Calculated properties

r2SCAN meta-GGA predicts that Cr6PdPtN2 [Fm-3m, No. 225] (+2.25% shear deformation between [001] and [110]) has an average nearest-neighbor distance ⟨d_NN⟩ of 2.057 Å, a minimum first-shell distance around Pt of 2.670 Å and a first-shell Pt bond distance (max.) of 2.713 Å.